Calculated properties

compound & system & theory & remark & desorption energy of the etching product [eV] \\
\hline
CoCl2(10-14) surface & reaction Co(CH3)* + Cl* → Co vacancy + CoCl(CH3)(g) at a top Co atom (originally bonded to 5 Cl), 1.49 nm² cell & rev-vdW-DF2//r²SCAN+rVV10 & not checked against measurements; another spin state is close in energy & 1.67 \\